Computed values

| formula | symmetry | case | functional | remark | ΔE_sub [eV] |
|---|---|---|---|---|---|
| CdZn2Te3 | C2221, orthorhombic | Hg substituting for Zn (Hg_Zn) (site 2 of 2), 1 in 8 | DFT (LDA) | - | 0.57 |
| Ca2Au3InGa4 | P-4m2, tetragonal | Zn substituting for In (Zn_In), 1 in 4 | DFT-HSE06 | - | 0.06 |
| Cd5ZnS4Se2 | Pmm2 | In substituting for Cd (next to 2 S and 2 Se), 1 in 20 | SevenNet-l3i5 (machine-learned potential) | - | 0.01 |
| NpOSe | P4/nmm | P substituting for Se, 1 in 8 | DFT-PBEsol | - | 1.59 |
| Ca2BiAs | P4/mmm, tetragonal | Sn substituting for Bi (Sn_Bi), 1 in 8 | r2SCAN+SOC | - | 0.32 |
| CdI3 | C2 | Br substituting for I (site 2 of 4), 1 in 36 | DFT-r2SCAN | - | 0.08 |
| Ti3O4 | I4/mmm, tetragonal | N substituting for O (N_O) (4-fold site), 1 in 20 | SevenNet-0 (machine-learned potential) | - | 2.37 |
| Hf4NiSn | P4/mcc, tetragonal | Ge substituting for Sn (Ge_Sn), 1 in 4 | rev-vdW-DF2 | doubtful: it includes the strain energy of another functional's geometry | -1.01 |